Calculated properties

amorphous SiO₂ with 4.1 OH per 100 Å² of surface, reaction Mo(CO)6 → Mo(CO)5* + CO at a full inhibitor layer of octylphosphonic acid (bound by OctPO3H2 + OH* → PC8H18O3* + H2O; 4.1 per nm²), supercell area 1.45 nm², p_gas = 10 Pa | transition-state theory on ωB97M-V//r2SCAN+rVV10 (remark: not checked against measurements; from a constrained structure, not a true saddle; one patch of a glass that a learned potential made; the final products' energy is unknown; the slab has a lower form; with estimated vibrations) | lg(r_net / s⁻¹) per site, competing pathways excluded, T = 150 °C: -65.5 | lg(r_net / s⁻¹) per site, competing pathways excluded, T = 250 °C: -53.1 | lg(r_net / s⁻¹) per site, competing pathways excluded, T = 350 °C: -44.6
hydroxylated monoclinic HfO2(-111), with 2.3 terminal OH and 2.3 bridging OH per nm², reaction Ru(tmm)(CO)3 → Ru(tmm)(CO)2* + CO (Ru(tmm)(CO)3 = tricarbonyl(trimethylenemethane)ruthenium), 1.31 nm² cell, gas at 10 Pa | transition-state theory on HSE06-D3(BJ)//r2SCAN+rVV10 (remark: r2SCAN+rVV10 missed its lab check on sticking probabilities) | Arrhenius activation energy at 250 °C, relative to the adsorbed state: 1.52 eV | log10 of the forward rate constant from the adsorbed state (s⁻¹) at 250 °C: -1.6 | common logarithm of the rate coefficient for the reverse process (per second) at 250 °C: 9.1 | log10 of the reactive sticking probability at 250 °C: -11.6
clean copper (111) surface, reaction [C4H10O3P]* + HfI4 → I* + [C4H10O3P]HfI3* at a full inhibitor layer of butylphosphonic acid (bound by BuPO3H2 → PC4H10O3* + ½ H2; 5.4 per nm²), less one molecule per cell,, 1.48 nm² periodic slab model | r2SCAN+rVV10 (remark: not checked against measurements; the reference layer relaxed to a lower form) | reaction energy before product desorption, relative to the separated reactants: -0.58 eV
bare W(110), reaction MoO2Br2 → MoO2Br* + Br* at a full inhibitor layer of bis(dimethylamino)dimethylsilane (bound by SiMe2(NMe2)2 → SiC4H12N* + C2H6N*; 1.3 per nm²), 1.48 nm² cell, gas at 10 Pa | transition-state theory on optB88-vdW//r2SCAN+rVV10 (remark: not checked against measurements; a lower path may exist; from a constrained structure, not a true saddle; the inhibitors move aside, over an unknown barrier; the top may be a constrained point on the way into the layer; with estimated vibrations) | log10 of the forward rate constant from the adsorbed state (s⁻¹) at 400 °C: 9.8
clean TiN (100) facet, reaction [C11H19O2]* + Ru(EtCp)2 → EtCp* + [C11H19O2]Ru(EtCp)* (Ru(EtCp)2 = bis(ethylcyclopentadienyl)ruthenium) at a full inhibitor layer of 2,2,6,6-tetramethyl-3,5-heptanedione (enol) (bound by Hthd → C11H19O2* + ½ H2; 1.7 per nm²), less one molecule per cell,, supercell area 1.78 nm², p_gas = 10 Pa | transition-state theory on rev-vdW-DF2//r2SCAN+rVV10 (remark: not checked against measurements; from a constrained structure, not a true saddle; its electronic state is in doubt; with estimated vibrations) | log10 of the forward rate constant from the adsorbed state (s⁻¹) at 250 °C: -39.8
clean ruthenium (0001) surface, reaction C7H18NSi* + H2 → SiMe3(NEt2) + H* at a full inhibitor layer of (diethylamino)trimethylsilane (bound by SiMe3(NEt2) → SiC7H18N* + ½ H2; 1.9 per nm²), 1.57 nm² periodic slab model | r2SCAN+rVV10 (remark: this method missed its lab check on layers' densities and losses; the saddle covers only part of the step) | ΔETS (vs. separated reactants): -0.06 eV | largest local barrier along the path, from an on-path minimum: 0.88 eV
a-Si₃N₄ surface at coverages of 4.3 nm⁻² for F and 4.3 nm⁻² for NH, reaction Ru(EtCp)2 → Ru(EtCp)* + EtCp* (opening one of the surface's Si-N bonds; Ru(EtCp)2 = bis(ethylcyclopentadienyl)ruthenium), 1.16 nm² periodic slab model | ωB97M-V//r2SCAN+rVV10 (remark: r2SCAN+rVV10 missed its lab check on barriers; its edge-sharing tetrahedra may be unusually reactive; one patch of a glass that a learned potential made; the slab has a lower form) | ΔETS (vs. separated reactants): 2.17 eV
hydroxylated ZrO₂(-111) in the monoclinic phase, with 4.5 bridging OH/nm², MoCl5 adsorbed on a full inhibitor layer of ethanol (bound by EtOH + OH* → C2H5O* + H2O; 4.5 per nm²), less one molecule per cell,, 1.33 nm² periodic slab model | transition-state theory on optB88-vdW//r2SCAN+rVV10 (remark: not checked against measurements; with estimated vibrations) | Arrhenius activation energy Ea,des for desorption of the intact molecule, T = 400 °C: 1.65 eV | log10 of the molecular desorption rate constant in s⁻¹ at 250 °C: 1.9 | log10 of the molecular desorption rate constant in s⁻¹ at 400 °C: 5.4 | log10 of the molecular desorption rate constant in s⁻¹ at 550 °C: 7.7
clean cobalt (0001) surface, reaction CoCp(CO)2 → Co(CO)2* + C5H5* (CoCp(CO)2 = dicarbonyl(cyclopentadienyl)cobalt) at a full inhibitor layer of acetylacetone (enol) (bound by Hacac → C5H7O2* + ½ H2; 2.7 per nm²), 1.47 nm² periodic slab model | rev-vdW-DF2//r2SCAN+rVV10 (remark: not checked against measurements; the inhibitors move aside, over an unknown barrier) | reaction energy before product desorption, relative to the separated reactants: 0.74 eV